DFT results

Formula  Symmetry  System  Method  Remark  Result
Sn2S3Te  P3m1  Ge substituting for Sn (next to 3 S and 3 Te), 1 in 8  r2SCAN+D3(BJ)  -  energy of substitution 0.6 eV
tetragonal magnesium cadmium mercury telluride Mg2Cd3HgTe6  P-4m2, no. 115  -  r2SCAN+rVV10  -  calculated widest band gap in the vicinity of the Fermi level 1.236 eV; calculated highest occupied to lowest unoccupied eigenvalue gap 1.236 eV
tetragonal calcium indium tin germanide Ca4InSnGe4  P4/m, no. 83  -  WC  doubtful: it includes the strain energy of another functional's geometry  ΔEf -0.6 eV/atom
trigonal barium lanthanum zinc silicide BaLaZn2Si2  P-3m1, no. 164  Rb_Ba center, 11.1% Rb  DFT (PBEsol)  -  DOS near EF (about ±0.4 eV) 0.488 states/eV per atom
orthorhombic magnesium zinc oxide MgZnO2  Pmma, no. 51  -  MACE-MPA-0 (machine-learned potential)  -  ΔEf -2.1 eV/atom
cubic titanium gallium nitride Ti3Ga2N  P4132, no. 213  S_N center, 1 in 4  r2SCAN meta-GGA  doubtful  energy of substitution 0.8 eV
orthorhombic intermetallic WAl3  Pmm2, no. 25  neutral W_Al center (site 1 of 3), 32-atom cell  r2SCAN+SOC  -  DOS near EF (about ±0.4 eV) 0.361 states/eV per atom
monoclinic intermetallic CaMgCu  P21/c, no. 14  -  HSE06 hybrid DFT  -  DOS near EF (about ±0.4 eV) 0.468 states/eV per atom
(010)-oriented orthorhombic intermetallic NbRu4CuAl4 surface  Amm2, no. 38  8.4 Å film  r2SCAN meta-GGA  -  E_surf 2.2 J m-2
(100)-oriented φ-AgIn2 surface  I4/mcm, no. 140  13.6 Å film  HSE06 hybrid DFT  -  DOS near EF (about ±0.2 eV) 0.390 states/eV per atom
orthorhombic Br1 F3 K2 Pd1  Amm2, no. 38  -  r2SCAN meta-GGA  -  calculated band-gap energy 1.3 eV
HfZr3Sb2P2  P3m1  (11-20) surface, 9.5 Å film  r2SCAN meta-GGA  -  DOS near EF (about ±0.2 eV) 0.420 states/eV per atom
hexagonal magnesium manganese zinc selenide MgMnZn4Se6  P-6, no. 174  -  r2SCAN meta-GGA  -  ΔEf -0.8 eV/atom
Mo2WPt6Cu2Ni  Amm2  -  r2SCAN+rVV10  -  ΔEf -0.3 eV/atom
trigonal copper titanium fluoride Cu2TiF6  P-31m, no. 162  -  WC  doubtful: it includes the strain energy of another functional's geometry  ΔEf -2.3 eV/atom
tetragonal intermetallic In9GaSn2  P4/mmm, no. 123  neutral Ga_i center, 24-atom cell  r2SCAN meta-GGA  doubtful: a label or description may not fit the structure that was computed  DOS near EF (about ±0.4 eV) 0.426 states/eV per atom
In2PAs  R3m  Si substituting for P (site 1 of 4), 1 in 12  DFT (PBEsol)  doubtful: it relaxed to a cell whose proportions differ from the given one's by over 8%  calculated highest occupied to lowest unoccupied eigenvalue gap 0.000 eV
(010)-oriented monoclinic Bi1 Ca1 Cl1 O2 surface  P21/m, no. 11  8.2 Å film  r2SCAN meta-GGA  -  electron affinity 2.5 eV
zirconium(II) iodide  -  sheet  vdW-DF2  -  electron affinity 4.0 eV
tetragonal intermetallic La5GaAl2  I4/mcm, no. 140  Zn_Al center, 1 in 8  r2SCAN meta-GGA  -  a-axis length 8.655 Å; c-axis length 12.75 Å; average of the 9 shortest interatomic distances from the doping site 3.229 Å; relative variation of the volume per atom -0.557 %
SrCd2  Imma  (110) surface, 6.4 Å film  HSE06 hybrid DFT  -  E_surf 0.7 J m-2
hexagonal intermetallic HfCuZn  P-62m, no. 189  -  DFT (PBEsol)  -  single-crystal elastic constant C33 163.9 GPa; single-crystal elastic constant C44 103.4 GPa; Poisson's ratio (Hill) 0.316; longitudinal sound speed in the polycrystalline material 4.464 km/s; transverse sound velocity vt of the polycrystalline aggregate 2.314 km/s; Debye temperature from elastic constants 310.4 K
orthorhombic Ba3 Se3 Sr1 Te1  Immm, no. 71  -  DFT (PBEsol)  -  calculated band-gap energy 1.7 eV
Hf4Co7Ge6  Im-3m  Cd substituting for Ge, 1 in 12  r2SCAN meta-GGA  -  DOS near EF (about ±0.4 eV) 0.379 states/eV per atom
monoclinic intermetallic Sr3Ga2Sn3  P21/m, no. 11  In_Sn center (9-fold site), 1 in 12  DFT (PBEsol)  -  energy of substitution 0.4 eV
hexagonal hafnium gallium tin nitride Hf4GaSnN2  P-6m2, no. 187  -  PET-OMAD-S (machine-learned potential)  -  incompressibility 150 GPa
(001)-oriented tetragonal tantalum aluminum oxide Ta2AlO6 surface  P42/mnm, no. 136  4.5 Å film  PET-OMat-S (machine-learned potential)  -  E_surf 2.4 J m-2
Ni6ZnAl8  R-3  Cd substituting for Al (11-fold site), 1 in 16  HISS  -  DOS near EF (about ±0.4 eV) 0.244 states/eV per atom
rhombohedral barium magnesium lanthanum selenide Ba3MgLa3Se8  R-3m, no. 166  neutral Va_La center, 30-atom cell  r2SCAN+SOC  -  DOS near EF (about ±0.4 eV) 0.106 states/eV per atom
orthorhombic sodium cadmium vanadium oxide NaCdVO4  Cmcm, no. 63  Cl_O center (2-fold site), 1 in 16  HSE06 hybrid DFT  doubtful: differences from other cells or methods may come from unequal k-meshes, smearings or other settings  largest local spin magnetic moment μ_spin 0.732 μB
trigonal intermetallic BaCaZn2Sn2  P-3m1, no. 164  neutral Sn_Zn center, 24-atom cell, from the pure elements  r2SCAN meta-GGA  -  formation enthalpy 0.4 eV
NbPt3Al2  P4/mmm  (101) surface, 13.7 Å film  DFT (PBEsol)  -  E_surf 2.2 J m-2